Relaxed structures from a DFT study of randomly placed Mg atoms on Rh sites in Rh (Fm-3m); 2.9 per 100 lattice sites

They can include metastable forms, forms that only their symmetry keeps from distorting, and reference structures, such as a clean host or a free molecule. Many lattices were held, and may come from another functional. Learned potentials proposed many of the starting structures, and made any amorphous part.

A periodic cell (6 Mg and 202 Rh atoms), relaxed in PBEsol with the lattice free:
208
Lattice="3.7815 -9.4479 9.4516 3.7791 -7.5616 -11.3442 13.2288 5.6685 0.0024" pbc="T T T"
Rh 3.796 -7.554 -11.342
Rh 11.364 -5.662 -9.465
Rh 13.21 -3.762 -9.451
Rh 5.64 -7.546 -9.442
Rh 7.546 -5.663 -9.415
Rh 9.452 -3.777 -9.446
Rh 17.031 -3.771 -9.442
Rh 15.118 -1.906 -9.449
Rh 11.35 -7.562 -7.55
Rh 7.566 -7.547 -7.554
Rh 5.683 -5.671 -7.573
Rh 9.457 -5.671 -7.56
Rh 7.564 -3.767 -7.551
Rh 11.341 -3.778 -7.56
Rh 15.124 -3.782 -7.561
Rh 13.231 -1.893 -7.557
Rh 5.645 -9.454 -7.535
Rh 9.466 -9.458 -7.537
Rh 3.77 -7.558 -7.545
Rh 13.217 -5.67 -7.545
Rh 17.023 -5.683 -7.542
Rh 15.111 -0.002 -7.547
Rh 5.676 -11.347 -5.662
Rh 9.446 -11.34 -5.672
Rh 7.561 -9.449 -5.686
Rh 11.351 -9.45 -5.661
Rh 5.668 -7.566 -5.674
Rh 9.448 -7.561 -5.668
Rh 13.227 -7.561 -5.672
Rh 17.008 -7.563 -5.672
Rh 3.796 -5.678 -5.695
Rh 7.558 -5.663 -5.659
Rh 11.331 -5.672 -5.66
Rh 15.117 -5.672 -5.681
Rh 5.665 -3.779 -5.672
Rh 9.455 -3.781 -5.671
Rh 13.23 -3.781 -5.675
Rh 16.997 -3.785 -5.656
Rh 7.572 -1.904 -5.7
Rh 11.341 -1.893 -5.671
Rh 15.119 -1.895 -5.677
Rh 13.21 0.001 -5.685
Rh 9.451 -13.226 -3.782
Rh 7.55 -11.335 -3.789
Rh 11.331 -11.332 -3.779
Rh 15.12 -11.348 -3.785
Rh 5.679 -9.463 -3.78
Rh 9.455 -9.456 -3.783
Rh 13.223 -9.453 -3.782
Rh 17.007 -9.452 -3.777
Rh 3.798 -7.571 -3.77
Rh 7.561 -7.566 -3.786
Rh 11.341 -7.562 -3.774
Rh 15.117 -7.562 -3.783
Rh 18.896 -7.569 -3.776
Rh 5.658 -5.669 -3.786
Rh 9.463 -5.669 -3.784
Rh 13.232 -5.669 -3.782
Rh 17.006 -5.675 -3.778
Rh 3.791 -3.787 -3.8
Rh 7.559 -3.786 -3.786
Rh 11.33 -3.789 -3.777
Rh 15.123 -3.766 -3.784
Rh 5.699 -1.888 -3.81
Rh 9.446 -1.895 -3.78
Rh 13.217 -1.91 -3.783
Rh 7.564 -0.017 -3.815
Rh 11.349 -0.006 -3.781
Mg 15.113 -0.007 -3.785
Rh 13.206 1.903 -3.784
Rh 9.425 -15.086 -1.894
Rh 7.551 -13.213 -1.891
Rh 11.344 -13.244 -1.89
Rh 15.126 -13.196 -1.877
Rh 5.672 -11.347 -1.888
Rh 9.448 -11.34 -1.891
Rh 13.226 -11.341 -1.892
Rh 17.007 -11.343 -1.888
Rh 7.564 -9.452 -1.891
Rh 18.896 -9.45 -1.884
Rh 11.338 -9.447 -1.885
Rh 15.117 -9.448 -1.895
Rh 5.677 -7.565 -1.891
Rh 9.445 -7.558 -1.892
Rh 13.229 -7.56 -1.889
Rh 17.007 -7.564 -1.887
Rh 3.797 -5.665 -1.885
Rh 7.568 -5.686 -1.894
Rh 11.341 -5.674 -1.889
Rh 15.12 -5.671 -1.893
Rh 1.878 -3.786 -1.884
Rh 5.691 -3.799 -1.89
Rh 9.446 -3.784 -1.89
Rh 13.229 -3.783 -1.891
Rh 17.011 -3.782 -1.889
Mg 3.792 -1.909 -1.915
Rh 7.553 -1.871 -1.897
Rh 11.351 -1.912 -1.898
Rh 15.115 -1.909 -1.873
Rh 5.692 0.003 -1.907
Rh 9.466 -0.023 -1.893
Rh 13.204 -0.013 -1.876
Rh 11.319 1.889 -1.879
Rh 13.235 3.775 -1.896
Rh 7.552 -15.107 0.003
Rh 9.448 -13.223 0.001
Rh 7.56 -11.336 0.001
Rh 11.339 -11.34 -0.002
Rh 15.11 -11.315 0.011
Rh 5.669 -9.452 -0.001
Rh 9.453 -9.452 0
Rh 13.234 -9.452 0.003
Rh 17.013 -9.451 0.003
Rh 3.785 -7.56 -0.004
Rh 7.567 -7.57 -0.003
Rh 11.34 -7.559 -0.001
Rh 15.116 -7.557 -0.005
Rh 18.899 -7.564 0.009
Rh 5.683 -5.673 0.01
Rh 9.453 -5.667 -0.001
Rh 13.23 -5.67 -0.001
Rh 17.011 -5.674 -0.004
Rh 3.78 -3.815 -0.002
Rh 7.569 -3.794 -0.002
Rh 11.338 -3.78 0.001
Rh 15.121 -3.793 0.007
Rh 1.841 -1.887 0.001
Rh 5.726 -1.901 0.005
Rh 9.442 -1.893 0.001
Rh 13.228 -1.901 0.001
Rh 7.542 -0.014 0.02
Rh 11.326 -0.02 -0.004
Rh 15.111 -0.007 -0.013
Mg 3.779 0.063 0.007
Rh 5.683 1.923 0.023
Rh 9.448 1.895 0.002
Rh 13.227 1.877 -0.013
Rh 11.345 3.804 -0.02
Rh 7.561 -13.228 1.892
Rh 5.67 -11.327 1.88
Rh 9.444 -11.338 1.892
Rh 13.227 -11.336 1.894
Rh 15.107 -9.45 1.878
Rh 7.562 -9.45 1.89
Rh 11.339 -9.443 1.889
Rh 5.676 -7.562 1.893
Rh 9.45 -7.554 1.89
Rh 13.228 -7.557 1.89
Rh 17.002 -7.56 1.892
Rh 3.777 -5.664 1.893
Rh 7.567 -5.686 1.886
Rh 11.344 -5.67 1.889
Rh 15.123 -5.666 1.888
Rh 1.853 -3.803 1.886
Rh 5.691 -3.798 1.893
Rh 9.452 -3.782 1.89
Rh 13.231 -3.781 1.891
Rh 17.007 -3.773 1.887
Mg 3.778 -1.926 1.919
Rh 7.539 -1.914 1.912
Rh 11.341 -1.878 1.896
Rh 15.127 -1.904 1.889
Rh 5.714 0.015 1.91
Rh 9.437 -0.021 1.889
Rh 13.234 -0.029 1.893
Mg 11.332 1.889 1.889
Rh 5.669 -13.211 3.761
Rh 7.561 -11.336 3.794
Rh 5.668 -9.45 3.778
Rh 9.452 -9.444 3.776
Rh 13.233 -9.447 3.786
Rh 3.783 -7.552 3.775
Rh 7.552 -7.55 3.764
Rh 11.343 -7.557 3.79
Rh 15.125 -7.559 3.766
Rh 5.666 -5.667 3.782
Rh 9.455 -5.664 3.776
Rh 13.23 -5.669 3.78
Rh 17.001 -5.67 3.767
Rh 3.774 -3.806 3.803
Rh 7.563 -3.788 3.789
Rh 11.341 -3.767 3.772
Rh 15.121 -3.779 3.786
Rh 9.444 -1.892 3.782
Rh 13.229 -1.892 3.784
Rh 11.336 -0.02 3.804
Rh 15.117 -0.007 3.788
Rh 5.652 -11.357 5.646
Rh 7.563 -9.429 5.659
Rh 5.675 -7.56 5.672
Rh 9.436 -7.552 5.65
Rh 13.251 -7.556 5.656
Rh 3.782 -5.683 5.685
Rh 7.559 -5.658 5.659
Rh 11.341 -5.655 5.655
Rh 15.117 -5.654 5.679
Rh 9.453 -3.782 5.672
Rh 13.236 -3.784 5.669
Rh 17.007 -3.777 5.657
Rh 11.339 -1.904 5.684
Rh 15.115 -1.888 5.671
Rh 5.632 -9.431 7.542
Rh 7.58 -7.554 7.541
Mg 11.349 -7.56 7.561
Rh 3.771 -7.545 7.56
Rh 9.434 -5.654 7.56
Rh 13.244 -5.645 7.561
Rh 15.133 -3.752 7.555

A periodic cell (6 Mg and 202 Rh atoms), relaxed in PBEsol with the lattice free:
208
Lattice="3.7813 -7.5603 -11.343 -11.3413 3.7837 -7.5634 7.5595 11.3434 -3.7837" pbc="T T T"
Rh -1.898 3.799 -20.8
Rh 0 5.677 -20.795
Rh -5.683 -1.876 -18.908
Rh -3.778 0.003 -18.905
Rh -1.899 1.897 -18.897
Rh -3.782 3.785 -18.907
Rh -0.003 3.783 -18.911
Rh -1.892 5.674 -18.911
Rh 1.874 5.684 -18.885
Rh -0.005 7.571 -18.906
Rh -5.676 -3.778 -17.015
Rh -7.565 -1.889 -17.017
Rh -3.784 -1.889 -17.009
Rh -5.67 0.005 -17.016
Rh -1.896 -0.005 -17
Rh -3.773 1.893 -17.021
Rh -0.004 1.894 -17.022
Rh 3.785 1.89 -17.015
Rh -1.888 3.793 -17.015
Rh 1.891 3.779 -17.018
Rh 5.668 3.783 -17.015
Rh -3.787 5.669 -17.019
Rh -0.001 5.676 -17.023
Rh 3.785 5.679 -17.016
Rh -1.904 7.566 -17.029
Rh 1.886 7.57 -17.006
Rh -0.009 9.456 -17.022
Rh 1.881 9.449 -15.158
Rh -3.78 -3.785 -15.127
Rh -0.006 -3.775 -15.113
Rh -5.672 -1.887 -15.126
Rh -1.891 -1.876 -15.11
Rh 1.891 -1.891 -15.124
Rh -7.571 0.003 -15.143
Rh -3.777 0.004 -15.118
Rh 0.016 0.005 -15.137
Rh 3.781 -0.001 -15.124
Rh -5.669 1.888 -15.129
Rh -1.889 1.897 -15.124
Rh 1.892 1.896 -15.127
Rh 5.671 1.893 -15.122
Rh -3.787 3.794 -15.146
Rh 0 3.778 -15.129
Rh 3.784 3.784 -15.127
Rh 7.567 3.776 -15.125
Rh -1.885 5.672 -15.137
Rh 1.891 5.652 -15.15
Rh 5.676 5.672 -15.13
Rh -3.782 7.564 -15.129
Rh -0.026 7.554 -15.142
Rh 3.791 7.577 -15.142
Rh -1.889 9.456 -15.112
Rh -5.692 0.018 -13.266
Rh -1.871 -0.004 -13.253
Rh -3.777 1.913 -13.257
Rh -1.902 3.77 -13.252
Rh -3.801 9.456 -13.262
Rh 0.001 9.472 -13.266
Rh -1.896 11.38 -13.271
Rh -0.008 -5.671 -13.223
Rh -1.881 -3.777 -13.245
Rh 1.895 -3.775 -13.232
Rh -3.785 -1.901 -13.246
Rh 0.006 -1.888 -13.234
Rh 3.784 -1.878 -13.225
Rh -9.448 0.004 -13.235
Rh 1.887 0.004 -13.235
Rh 5.672 0.003 -13.233
Rh -7.551 1.888 -13.241
Rh 0 1.896 -13.231
Rh 3.781 1.895 -13.235
Rh 7.558 1.892 -13.23
Rh -5.672 3.784 -13.241
Rh 1.893 3.796 -13.239
Rh 5.684 3.771 -13.235
Rh 9.451 3.785 -13.236
Rh -3.78 5.674 -13.239
Rh -0.016 5.656 -13.241
Rh 3.8 5.657 -13.242
Rh 7.559 5.671 -13.235
Rh -1.877 7.548 -13.234
Rh -5.678 7.56 -13.243
Mg 1.886 7.556 -13.227
Rh 5.652 7.561 -13.238
Mg -3.773 0.008 -11.358
Rh 3.781 -0.005 -11.352
Rh -9.457 1.913 -11.367
Rh -1.866 1.911 -11.353
Rh -5.68 5.674 -11.359
Rh -1.893 5.662 -11.368
Rh -3.808 7.557 -11.359
Mg -1.894 9.499 -11.378
Rh -3.801 11.377 -11.355
Rh 1.886 -5.664 -11.346
Rh 0.01 -3.785 -11.337
Rh 3.787 -3.784 -11.347
Rh -1.878 -1.905 -11.343
Rh 1.89 -1.89 -11.345
Rh 5.675 -1.89 -11.342
Rh -7.548 0.005 -11.348
Rh -0.013 0.005 -11.345
Rh -5.68 1.904 -11.328
Rh 1.889 1.892 -11.343
Rh 5.664 1.892 -11.341
Rh -7.565 3.803 -11.35
Rh -3.784 3.77 -11.346
Rh 0.015 3.795 -11.342
Rh 3.781 3.788 -11.349
Rh 7.563 3.78 -11.338
Rh 1.894 5.641 -11.327
Rh 5.672 5.669 -11.349
Rh 9.444 5.676 -11.348
Rh 0.015 7.554 -11.338
Rh 3.794 7.554 -11.322
Rh 7.551 7.571 -11.35
Rh -5.65 9.457 -11.34
Rh 1.867 9.49 -11.336
Rh -0.004 11.349 -11.34
Rh -1.876 13.22 -11.342
Rh 0.001 -1.903 -9.467
Rh 3.779 -1.886 -9.456
Rh -5.688 -0.031 -9.463
Rh 1.89 -0.001 -9.456
Rh 5.666 -0.002 -9.456
Rh -7.574 1.903 -9.477
Rh -3.768 1.91 -9.461
Rh 3.789 1.891 -9.469
Rh -9.453 3.787 -9.453
Rh -5.678 3.786 -9.466
Rh -1.89 3.804 -9.454
Rh 5.67 3.781 -9.459
Rh -3.797 5.65 -9.452
Rh 0.021 5.659 -9.456
Rh 3.786 5.674 -9.452
Rh 7.56 5.673 -9.455
Rh -5.651 7.563 -9.456
Rh 1.878 7.57 -9.472
Rh 3.765 9.447 -9.458
Rh -7.557 9.456 -9.455
Rh 1.898 -3.781 -9.449
Rh -3.763 -1.886 -9.437
Rh -1.871 0.005 -9.439
Rh -0.009 1.889 -9.436
Rh 1.905 3.76 -9.438
Rh -7.552 5.676 -9.44
Mg -1.889 7.534 -9.43
Rh 5.68 7.568 -9.447
Rh -3.814 9.468 -9.443
Rh 0.031 9.467 -9.43
Rh -1.887 11.347 -9.438
Rh 1.898 11.344 -9.428
Rh -0.023 13.245 -9.425
Rh -1.881 -1.897 -7.563
Rh 1.891 -1.888 -7.569
Rh -3.763 -0.017 -7.581
Rh 0.007 -0.012 -7.568
Rh 3.782 -0.001 -7.565
Mg -5.677 1.888 -7.556
Rh -1.922 1.897 -7.576
Rh 1.911 1.892 -7.583
Rh 5.666 1.89 -7.567
Rh -7.584 3.795 -7.559
Rh -3.767 3.804 -7.552
Rh 0 3.793 -7.575
Rh 3.787 3.781 -7.556
Rh -5.679 5.659 -7.568
Rh 1.891 5.669 -7.565
Rh 5.663 5.671 -7.576
Rh 3.781 7.561 -7.566
Rh 7.551 7.566 -7.573
Rh -1.89 9.477 -7.556
Rh 5.67 9.457 -7.563
Rh -0.001 11.346 -7.562
Rh 3.788 11.344 -7.559
Rh -1.88 5.66 -7.539
Rh -3.804 7.561 -7.544
Rh 0.013 7.552 -7.539
Rh 1.894 9.439 -7.542
Rh 0.006 -1.872 -5.67
Rh -1.909 -0.018 -5.673
Rh 1.9 -0.014 -5.679
Rh -3.751 1.888 -5.65
Mg 0.004 1.891 -5.671
Rh 3.76 1.892 -5.679
Rh -5.67 3.801 -5.656
Rh -1.905 3.789 -5.653
Rh 1.906 3.8 -5.671
Rh -3.792 5.676 -5.677
Rh 0.006 5.657 -5.667
Rh 3.793 5.681 -5.671
Rh -1.894 7.562 -5.681
Rh 1.9 7.56 -5.664
Rh 5.665 7.558 -5.67
Rh 7.564 9.441 -5.666
Rh 3.779 9.457 -5.678
Rh 5.671 11.344 -5.675
Rh -0.005 -0.009 -3.764
Rh -5.665 1.884 -3.798
Rh -1.896 1.898 -3.761
Rh 1.913 1.89 -3.764
Rh 0.007 3.8 -3.76
Rh 3.784 3.786 -3.78
Rh 1.896 5.671 -3.779
Rh 3.777 7.564 -3.784
Rh 5.657 9.464 -3.782
Rh -0.005 1.892 -1.911
Rh 1.893 3.783 -1.89
Rh -0.001 0 -0.003

A periodic cell (6 Mg and 202 Rh atoms), relaxed in PBEsol with the lattice free:
208
Lattice="-0.0033 7.5582 11.339 -0.0007 -11.3389 7.5603 15.1202 -0.0014 -0.0036" pbc="T T T"
Rh 0.001 0 0.001
Rh 11.331 -0.003 0.001
Rh 0.011 -1.889 1.842
Mg 3.817 -1.887 1.862
Rh 7.55 -1.895 1.895
Rh 11.325 -1.893 1.876
Rh 1.875 0.038 1.881
Rh 5.695 0.015 1.887
Rh 9.448 -0.003 1.889
Rh 13.233 0.009 1.876
Rh 5.69 -5.666 3.776
Rh 9.442 -5.678 3.784
Rh 13.214 -5.641 3.794
Rh 3.793 -3.816 3.791
Rh 7.555 -3.786 3.782
Rh 11.327 -3.803 3.778
Rh 15.117 -3.832 3.779
Mg 1.846 -1.888 3.812
Rh 5.672 -1.89 3.799
Rh 9.461 -1.889 3.78
Mg 13.242 -1.893 3.772
Rh 3.788 0.036 3.792
Rh 7.558 0.004 3.779
Rh 11.329 0.019 3.78
Rh 15.113 0.049 3.782
Rh 1.898 1.896 3.781
Rh 5.69 1.885 3.779
Rh 9.441 1.897 3.778
Rh 13.207 1.874 3.781
Rh 5.676 -7.562 5.666
Rh 9.438 -7.562 5.679
Rh 13.229 -7.565 5.658
Rh 1.894 -7.55 5.698
Rh -0.001 -5.666 5.676
Rh 3.782 -5.674 5.684
Rh 7.555 -5.666 5.679
Rh 11.338 -5.67 5.678
Rh 1.882 -3.802 5.691
Rh 5.669 -3.776 5.669
Rh 9.452 -3.784 5.666
Rh 13.23 -3.779 5.69
Rh 3.798 -1.889 5.67
Rh 7.569 -1.89 5.674
Rh 11.322 -1.889 5.68
Rh 15.11 -1.89 5.721
Rh 1.883 0.017 5.694
Rh 5.669 -0.001 5.672
Rh 9.451 0.002 5.667
Rh 13.229 0.011 5.683
Rh -0.002 1.892 5.674
Rh 3.781 1.9 5.681
Rh 7.56 1.886 5.676
Rh 11.334 1.89 5.676
Rh 1.886 3.767 5.688
Rh 13.226 3.778 5.667
Rh 1.889 -9.457 7.531
Rh 5.68 -5.672 7.549
Rh 1.902 -1.88 7.543
Rh 9.452 -9.455 7.556
Rh 5.679 -9.45 7.571
Rh 13.219 -9.441 7.553
Rh 3.782 -7.557 7.55
Rh 7.566 -7.559 7.552
Rh 11.329 -7.561 7.556
Rh 15.115 -7.56 7.553
Rh 1.887 -5.665 7.594
Rh 9.449 -5.669 7.563
Rh 13.217 -5.677 7.558
Rh 0 -3.781 7.565
Rh 3.786 -3.781 7.561
Rh 7.562 -3.785 7.562
Rh 11.325 -3.781 7.561
Rh 5.676 -1.891 7.564
Rh 9.434 -1.892 7.562
Rh 13.215 -1.897 7.555
Rh 3.785 0.007 7.566
Rh 7.564 0.003 7.563
Rh 11.335 -0.002 7.56
Rh 15.109 0 7.561
Rh 1.883 1.893 7.574
Rh 5.673 1.891 7.553
Rh 9.449 1.892 7.554
Rh 13.228 1.898 7.563
Rh -0.001 3.787 7.558
Rh 3.783 3.784 7.556
Rh 7.559 3.781 7.553
Rh 11.333 3.784 7.555
Rh 3.781 -9.463 9.444
Rh 11.338 -9.453 9.436
Rh 7.567 -9.44 9.437
Rh 15.108 -9.443 9.443
Rh 1.892 -7.574 9.429
Rh 5.668 -7.561 9.447
Rh 9.444 -7.564 9.449
Rh 13.231 -7.563 9.444
Rh 3.8 -5.673 9.44
Rh 15.105 -5.677 9.439
Rh 1.889 -3.768 9.435
Rh 5.669 -3.786 9.448
Rh 13.226 -3.797 9.435
Rh -0.002 -1.893 9.448
Rh 3.774 -1.895 9.442
Rh 7.554 -1.896 9.441
Rh 11.343 -1.894 9.441
Rh 1.897 0.004 9.442
Rh 5.674 0.002 9.447
Rh 9.437 -0.001 9.438
Rh 3.793 1.882 9.439
Rh 7.557 1.893 9.449
Rh 11.328 1.887 9.445
Rh 15.113 1.891 9.448
Rh 1.888 3.77 9.448
Rh 5.672 3.777 9.448
Rh 9.45 3.773 9.446
Rh 13.221 3.775 9.438
Rh 7.574 5.669 9.436
Rh 15.114 5.668 9.44
Rh 7.555 -5.673 9.453
Rh 11.334 -5.677 9.453
Rh 9.448 -3.781 9.454
Rh 13.224 0.006 9.461
Rh 3.77 5.668 9.467
Rh 11.338 5.667 9.455
Rh 3.788 -7.587 11.339
Rh 7.557 -7.568 11.341
Rh 11.345 -7.569 11.337
Rh 15.102 -7.58 11.339
Mg 1.89 -5.669 11.343
Rh 5.651 -5.673 11.342
Rh 9.447 -5.676 11.335
Rh 13.244 -5.669 11.341
Rh 3.8 -3.76 11.336
Rh 7.555 -3.781 11.336
Rh 11.338 -3.784 11.338
Rh 15.1 -3.768 11.333
Rh 5.69 -1.881 11.325
Rh 9.449 -1.896 11.336
Rh 13.21 -1.898 11.316
Rh 0.013 -0.009 11.318
Rh 3.778 -0.005 11.339
Rh 7.561 -0.006 11.334
Rh 11.321 -0.008 11.318
Rh 1.886 1.892 11.325
Rh 5.668 1.886 11.341
Rh 9.451 1.888 11.334
Rh 13.224 1.894 11.316
Rh 3.79 3.757 11.314
Rh 7.556 3.776 11.334
Rh 11.333 3.777 11.338
Rh 15.116 3.774 11.337
Rh 1.886 5.663 11.339
Rh 5.692 5.669 11.312
Rh 9.434 5.668 11.324
Rh 13.221 5.67 11.339
Rh 7.558 7.556 11.335
Rh 1.885 -1.909 11.353
Rh 5.67 -7.555 13.228
Rh 9.449 -7.558 13.227
Rh 3.792 -5.665 13.243
Rh 7.561 -5.666 13.218
Rh 11.338 -5.668 13.225
Rh 15.096 -5.671 13.245
Rh 1.893 -3.787 13.227
Rh 5.667 -3.78 13.228
Rh 9.439 -3.792 13.226
Rh 13.23 -3.769 13.228
Rh 3.796 -1.888 13.209
Rh 7.56 -1.89 13.233
Rh 11.32 -1.907 13.23
Rh 15.111 -1.907 13.206
Rh 1.871 0.015 13.212
Rh 5.666 0 13.227
Rh 9.459 0 13.225
Mg 13.218 0.002 13.226
Rh 0.002 1.89 13.226
Rh 3.776 1.901 13.228
Rh 7.573 1.875 13.217
Rh 11.316 1.904 13.221
Rh 13.231 3.748 13.208
Rh 1.884 3.761 13.217
Rh 5.689 3.759 13.221
Rh 9.433 3.79 13.227
Rh 1.89 -5.653 15.108
Rh 5.691 -5.68 15.131
Rh 9.445 -5.668 15.12
Rh 13.209 -5.68 15.136
Rh 3.799 -3.802 15.121
Rh 7.555 -3.777 15.115
Rh 11.338 -3.778 15.115
Rh 15.096 -3.793 15.115
Mg 1.891 -1.898 15.111
Rh 5.653 -1.89 15.11
Rh 9.448 -1.889 15.114
Rh 13.241 -1.906 15.123
Rh -0.005 0.015 15.139
Rh 3.786 0.023 15.12
Rh 7.559 0.006 15.118
Rh 11.325 0.005 15.135
Rh 1.893 1.883 15.117
Rh 1.885 -3.789 17.022
Rh 5.67 -3.78 17.007
Rh 9.45 -3.774 17.001
Rh 13.222 -3.784 17.019
Rh 3.796 -1.885 17.005
Rh 7.552 -1.896 17.005
Rh 11.334 -1.891 17
Rh 15.099 -1.895 17.014
Rh 3.787 -3.761 18.875
